With RPBE//rev-vdW-DF2, we obtain for Ta5B6 (Cmmm) (remark: not checked against measurements) a heat of formation at 298 K from harmonic phonons of -0.793 eV/atom. Calculations on interstitial O in zinc-blende BP (F-43m) with r2SCAN meta-GGA yield a nearest-neighbour O–B distance, charge state 0 of 1.38 angstrom. Calculations on O in place of one Al atom 2.1 Å below the Al/Ni-terminated NiAl(110) surface (O relaxes off the site) with rev-vdW-DF2 (remark: this method missed its lab check on pure metals; metastable, as the impurity lies over 1 eV lower away from the site) yield an O_Al defect formation energy with chemical potentials from gas-phase H2O minus H2 for O and the elemental solid for Al of 3.26 eV and an energy of segregation from the corresponding site 4.2 Å deep to this site (negative if favorable) of -0.16 eV. Calculations on Sc-doped monoclinic ZrO2 (P21/c) with Sc on 6.25% of cation sites and charge-compensating vacancies on 1.56% of O sites (in-plane lattice fixed to the polar phase's (001) plane at -2% biaxial strain, most stable orientation of this phase, one Zr30Sc2O63 special quasirandom structure) with DFT (PBEsol) (remark: not checked against measurements) yield a ⟨ε^S⟩, static relative permittivity of 19.2, a static permittivity normal to the film at fixed strain, with its long axis along the film's normal and its twofold axis in the film's plane of 16.5, an ε_∞ (mean) of 5.28, a lowest principal low-frequency permittivity at constant strain, electronic plus ionic of 16.3, an intermediate principal clamped static permittivity ε^S of 20.2 and a largest principal static dielectric constant at fixed strain of 21.1. Calculations on the etch step HBr(g) → Br (on 2 Ru) + H (on 3 Ru) (HBr breaking its H-Br bond) on Ru (10-10) surface, no adsorbates (0.92 nm² surface cell) with r2SCAN+rVV10 (remark: not checked against measurements; no saddle was found; r2SCAN+rVV10's magnetism here may be an artefact) yield an activation energy from the initial state of 0.00 eV. With PBE0-D4//rev-vdW-DF2, we obtain for the reaction (1/4) Ta4Cl16F4(cr) → TaCl4F(g) (molecular crystal in the I-4 structure, primitive cell of 1 formula unit) (remark: the same calculation in rev-vdW-DF2 missed its lab check on differences between like compounds) an electronic sublimation energy (no vibrational corrections) of 89.0 kJ mol⁻¹ and a sublimation enthalpy ΔH_sub at 298 K of 84.4 kJ mol⁻¹. With PBEsol + Landauer transport, we obtain for Mn_Al substitution at the (101)[010] STGB in θ-CuAl2 (solute coverage of 1.08 nm⁻²) (remark: the same calculation in r2SCAN missed its lab check on pure metals' clean boundaries; a lower structure of the clean boundary exists; what a magnetic solute adds depends strongly on the functional; may not be converged) an AR_↑ of 1.31 fΩ m² and a spin-resolved specific resistance (spin down) of 1.47 fΩ m². Calculations on F_i in a-In-Ga-Zn-O (In:Ga:Zn = 4:1:1) (charge -1, as a fluoride ion, with F bonded to In at 2.16 Å, In at 2.27 Å, Zn at 2.41 Å) with r2SCAN meta-GGA (remark: a learned potential made the glass) yield a largest harmonic vibrational wavenumber with only the defect atoms free to move of 382 cm-1 and an AIM charge q(F) of that atom of -0.81 e.